Calculated properties

Q: What does MACE-MPA-0 (machine-learned potential) give for SrCaScGeO6 (space group F-43m)?
A: The atomic volume is 12.6 Å³/atom.